Simulation summary

[r2SCAN] Y2AgGa in Fm-3m: bulk modulus K = 72 GPa
[r2SCAN] CaSc4Au5 in P4/mmm: bulk modulus K = 99 GPa
[r²SCAN+rVV10] tetragonal potassium azide: bulk modulus K = 27 GPa [lab value: bulk modulus = 18.6 GPa]
[r2SCAN] ScNb2Al4 in I4/mmm: bulk modulus K = 124 GPa
[r²SCAN+rVV10] Sc11Ge10 in I4/mmm: bulk modulus K = 94 GPa
[r2SCAN] ScTiGe4 in Amm2: bulk modulus K = 99 GPa
[r2SCAN] Ba2Ir3O9 in I23: bulk modulus K = 86 GPa
[r2SCAN] YMgAg in P-62m: bulk modulus K = 62 GPa
[r²SCAN+U] LiLa2RuO6 in P21/c: bulk modulus K = 105 GPa
[r2SCAN] Mg2ZnAs2 in P3m1: bulk modulus K = 63 GPa
[r2SCAN] HfZnGe2 in P4/nmm: bulk modulus K = 115 GPa
[PBEsol] Zr3NbC4 in R-3m: bulk modulus K = 257 GPa